{"formula": "Pr₉Sb₅O₅", "sg": "P4/n", "xc": "r²SCAN+rVV10", "R(450 nm) [%]": 34, "R(550 nm) [%]": 37, "R(633 nm) [%]": 34, "R(650 nm) [%]": 33}
{"formula": "Ag₂RuY₃", "sg": "P4/mmm", "xc": "r2SCAN", "R(450 nm) [%]": 38, "R(550 nm) [%]": 51, "R(633 nm) [%]": 52, "R(650 nm) [%]": 52}
{"formula": "Zn₃MgY₄", "sg": "Pmmm", "xc": "r2SCAN", "R(450 nm) [%]": 49, "R(550 nm) [%]": 49, "R(633 nm) [%]": 52, "R(650 nm) [%]": 52}
{"formula": "SnGaZnSb₃", "sg": "Imm2", "xc": "r²SCAN+rVV10", "R(450 nm) [%]": 45, "R(550 nm) [%]": 41, "R(633 nm) [%]": 42, "R(650 nm) [%]": 42}
{"formula": "ZnIr₂Ca₃", "sg": "R-3c", "xc": "r2SCAN", "R(450 nm) [%]": 43, "R(550 nm) [%]": 46, "R(633 nm) [%]": 49, "R(650 nm) [%]": 49}
{"formula": "Ga₈IrZr₂", "sg": "P4/mmm", "xc": "r2SCAN", "R(450 nm) [%]": 51, "R(550 nm) [%]": 55, "R(633 nm) [%]": 55, "R(650 nm) [%]": 55}
{"formula": "ZnYSi", "sg": "P6₃/mmc", "xc": "r2SCAN", "R(450 nm) [%]": 42, "R(550 nm) [%]": 49, "R(633 nm) [%]": 48, "R(650 nm) [%]": 47}
{"formula": "Cu₂Pd₅La₄", "sg": "P2/m", "xc": "r2SCAN", "R(450 nm) [%]": 44, "R(550 nm) [%]": 44, "R(633 nm) [%]": 46, "R(650 nm) [%]": 46}